Formula & Space group & Functional & Result \\
\hline
Ga5O8H & #186 & r²SCAN & Bader partial charge averaged over Ga sites 2.00 e; Bader partial charge averaged over O sites -1.33 e; Bader partial charge averaged over H sites 0.65 e \\
Mo5VTa6 & #71 & r²SCAN & Bader partial charge averaged over Ta sites 0.47 e; Bader partial charge averaged over V sites 0.45 e; Bader partial charge averaged over Mo sites -0.65 e \\
Sc5Pd4Cu & P4/mmm & r²SCAN & Bader partial charge averaged over Sc sites 1.58 e; Bader partial charge averaged over Pd sites -1.61 e; Bader partial charge averaged over Cu sites -1.44 e \\
Ru2Mg3Y2 & #12 & r²SCAN & Bader partial charge averaged over Y sites 1.51 e; Bader partial charge averaged over Mg sites 1.13 e; Bader partial charge averaged over Ru sites -3.21 e \\
SnCuSr & #44 & r²SCAN & Bader partial charge averaged over Sr sites 1.34 e; Bader partial charge averaged over Cu sites -0.51 e; Bader partial charge averaged over Sn sites -0.83 e \\
Zn4Se3S & P-43m & r²SCAN & Bader partial charge averaged over Zn sites 0.87 e; Bader partial charge averaged over Se sites -0.84 e; Bader partial charge averaged over S sites -0.96 e \\
IrRhTe4 & #10 & r2SCAN+rVV10 & Bader partial charge averaged over Rh sites -0.22 e; Bader partial charge averaged over Ir sites -0.41 e; Bader partial charge averaged over Te sites 0.16 e \\
C8H14N18 & P21/c & r2SCAN+rVV10 & Bader partial charge averaged over C sites 0.66 e; Bader partial charge averaged over H sites 0.24 e; Bader partial charge averaged over N sites -0.48 e \\
ZrVFe4 & F-43m & r²SCAN & Bader partial charge averaged over Zr sites 1.42 e; Bader partial charge averaged over V sites 0.76 e; Bader partial charge averaged over Fe sites -0.55 e \\
SrYPt2 & Pmn21 & r²SCAN & Bader partial charge averaged over Sr sites 1.34 e; Bader partial charge averaged over Y sites 1.76 e; Bader partial charge averaged over Pt sites -1.55 e \\
AlNaRb2P2 & #72 & r2SCAN+rVV10 & Bader partial charge averaged over Rb sites 0.73 e; Bader partial charge averaged over Na sites 0.79 e; Bader partial charge averaged over Al sites 2.08 e; Bader partial charge averaged over P sites -2.17 e \\
SrRh2P4O14 & #2 & r²SCAN & Bader partial charge averaged over Sr sites 1.72 e; Bader partial charge averaged over Rh sites 1.56 e; Bader partial charge averaged over P sites 3.88 e; Bader partial charge averaged over O sites -1.45 e \\